Task: estimate the r²SCAN result for fcc Cu Σ9 (221)[1-10] symmetrical tilt grain boundary with Sc impurity (most stable site, solute coverage of 1 atom per 0.77 nm²).
Answer: nearest Cu neighbour distance from the Sc solute 2.45 Å, Bader charge of solute Sc 1.58 e and V<sub>Vor</sub>(Sc solute) 14.3 Å3